[r2SCAN+rVV10] CsHgRuCl6 (P312): hole eff. mass (ab plane) = 8.6 m_e
[r2SCAN+rVV10] orthorhombic Rb2N3 (No. 43): atomic volume = 38.5 Å³/atom
[r2SCAN+U] monoclinic ZnVSi2O6 (No. 15): rigidity modulus = 60.2 GPa, Young modulus = 152 GPa, Poisson coefficient = 0.26, density = 3.99 g/cm3, bulk modulus of elasticity = 97.8 GPa, universal elastic anisotropy index = 0.95
[r2SCAN] CaNi3Si2 (C2/m): unscreened Drude plasma frequency ħω_p = 3.62 eV, smallest principal value of unscreened ħω_p = 2.68 eV, lowest bulk plasmon energy = 16.73 eV, −ε1/ε2 at 633 nm = 0.60, solar-weighted absorptance of an optically thick sample = 37 %, luminous transmittance of a 10 nm thick film = 36 %
[r2SCAN] Sc2CAs (P63/mmc): mean Sc Bader volume = 10.2 Å3, mean C Bader volume = 17.9 Å3, mean As Bader volume = 26.9 Å3
[r2SCAN] tetragonal Sc2Mg2Hf (No. 139): unscreened plasma frequency = 3.05 eV, r.m.s. Fermi speed = 3.39 ×10⁵ m/s, ρ0λ product = 19.3 ×10⁻¹⁶ Ω m², smallest principal plasma frequency = 1.70 eV, largest principal value of ωp = 3.53 eV, best-axis ρλ = 14.4 ×10⁻¹⁶ Ω m²
[HSE06] cubic Hf3Ni3As4 (No. 220): computed band gap = 1.24 eV
[r2SCAN] tetragonal Ti2PdPt9 (No. 123): occupation n_3d per Ti atom = 2.7, occupied Ti 3d band center relative to the Fermi level = -3.08 eV, occupation n_4d per Pd atom = 9.2, occupied Pd 4d band center relative to the Fermi level = -2.52 eV, occupation n_5d per Pt atom = 8.9, occupied Pt 5d band center relative to the Fermi level = -3.68 eV
[r2SCAN] hexagonal Sc3Zr3PdTe2 (No. 189): R(450 nm) = 46 %, R(550 nm) = 48 %, R(633 nm) = 52 %, R(650 nm) = 52 %
[r2SCAN] Ni3Ti-type ZrPd3: unscreened Drude plasma frequency ħω_p = 2.93 eV, smallest principal value of unscreened ħω_p = 2.78 eV, lowest bulk plasmon energy = 9.67 eV, solar-weighted absorptance of an optically thick sample = 45 %, luminous transmittance of a 10 nm thick film = 9 %, hyperbolic window width = 0.00 eV
[r2SCAN] Hf6AuSn2 (P-62m): colour parameter L* = 78, a* = -1, yellowness (b*) = 6, chroma (C*ab) = 6
[r2SCAN] Li3PaS4 (P2/c): energy above the convex hull = 0.0 meV per atom, E_coh = 4.56 eV per atom, density = 4.06 g/cm3, formation energy per atom including spin-orbit coupling = -1.703 eV per atom